Simulation summary

Formula & Symmetry & Case & Method & Result \\
\hline
Ti10Au3N9 & No. 164 & rich: N & r2SCAN meta-GGA & surface energy of the most stable facet and termination in the N-rich limit 0.89 J/m²; WF of the most easily formed facet in its most stable termination at the nitrogen-rich chemical potential limit 4.89 eV \\
Zr3B2N2 & No. 194 & rich: N & r2SCAN meta-GGA & surface energy of the most stable facet and termination in the N-rich limit 2.24 J/m²; WF of the most easily formed facet in its most stable termination at the nitrogen-rich chemical potential limit 3.73 eV \\
Re3TiN6 & No. 193 & rich: N & r2SCAN meta-GGA & surface energy of the most stable facet and termination in the N-rich limit 0.87 J/m² \\
Re4CN & No. 187 & rich: N & r2SCAN meta-GGA & surface energy of the most stable facet and termination in the N-rich limit 1.46 J/m² \\
Ti4AuN3 & No. 194 & rich: N & r2SCAN meta-GGA & surface energy of the most stable facet and termination in the N-rich limit 1.92 J/m²; WF of the most easily formed facet in its most stable termination at the nitrogen-rich chemical potential limit 3.60 eV \\
Ta4Pt2N3 & No. 194 & rich: N & GGA-PBEsol & surface energy of the most stable facet and termination in the N-rich limit 1.60 J/m²; WF of the most easily formed facet in its most stable termination at the nitrogen-rich chemical potential limit 4.58 eV \\
Au2Ta4N3 & P63/mmc & rich: N & GGA-PBEsol & surface energy of the most stable facet and termination in the N-rich limit 0.81 J/m²; WF of the most easily formed facet in its most stable termination at the nitrogen-rich chemical potential limit 5.08 eV \\
Ta12Au2N11 & No. 166 & - & r2SCAN meta-GGA & surface energy of the most stable facet and termination in the N-rich limit 0.74 J/m²; WF of the most easily formed facet in its most stable termination at the nitrogen-rich chemical potential limit 4.70 eV \\
Ti7Au2N6 & No. 164 & rich: N & GGA-PBEsol & surface energy of the most stable facet and termination in the N-rich limit 1.06 J/m² \\
ReMo11Al8N24 & No. 38 & rich: N & r2SCAN meta-GGA & surface energy of the most stable facet and termination in the N-rich limit 1.59 J/m²; WF of the most easily formed facet in its most stable termination at the nitrogen-rich chemical potential limit 4.75 eV \\
Zr6B4AsN3 & No. 187 & rich: N & r2SCAN meta-GGA & surface energy of the most stable facet and termination in the N-rich limit 1.65 J/m²; WF of the most easily formed facet in its most stable termination at the nitrogen-rich chemical potential limit 5.15 eV \\
RuRe5N2 & No. 10 & - & r2SCAN meta-GGA & surface energy of the most stable facet and termination in the N-rich limit 1.07 J/m²; WF of the most easily formed facet in its most stable termination at the nitrogen-rich chemical potential limit 6.28 eV \\
MoW12Ta3N24 & No. 162 & rich: N & r2SCAN meta-GGA & surface energy of the most stable facet and termination in the N-rich limit 1.68 J/m²; WF of the most easily formed facet in its most stable termination at the nitrogen-rich chemical potential limit 7.64 eV \\
W6AlN9 & No. 193 & rich: N & r2SCAN meta-GGA & surface energy of the most stable facet and termination in the N-rich limit 1.53 J/m²; WF of the most easily formed facet in its most stable termination at the nitrogen-rich chemical potential limit 4.60 eV \\
Ti8W3N12 & C2/m & rich: N & r2SCAN meta-GGA & surface energy of the most stable facet and termination in the N-rich limit 1.63 J/m²; WF of the most easily formed facet in its most stable termination at the nitrogen-rich chemical potential limit 2.91 eV \\
Zr8B5AsN4 & No. 164 & - & r2SCAN meta-GGA & surface energy of the most stable facet and termination in the N-rich limit 1.48 J/m²; WF of the most easily formed facet in its most stable termination at the nitrogen-rich chemical potential limit 5.69 eV \\
TaMo3N6 & P63/mcm & rich: N & r2SCAN meta-GGA & surface energy of the most stable facet and termination in the N-rich limit 1.94 J/m²; WF of the most easily formed facet in its most stable termination at the nitrogen-rich chemical potential limit 4.81 eV \\
Ti8Mo3N12 & C2/m & rich: N & r2SCAN meta-GGA & surface energy of the most stable facet and termination in the N-rich limit 1.59 J/m²; WF of the most easily formed facet in its most stable termination at the nitrogen-rich chemical potential limit 2.85 eV \\